Computed values

A surface Cu atom (bonded to 9 Cu, and to Br of the adsorbate; level with the adsorbate-free surface's top heavy atom; one of 5 alike) beside reacted SiBr4 (split into Br3Si (on Cu) and Br (on Cu)) on bare Cu(111) slab (1.14 nm⁻² coverage) was studied in r2SCAN on r2SCAN+rVV10 geometries (remark: other products may be lower), where its Bader charge of Cu (ground state) equals 0.10 e, its Bader charge of Cu (with the core hole, counting its charge) equals 0.59 e and its range of the initial-state Cu 2p3/2 shifts over the like atoms (highest less lowest) equals 0.14 eV.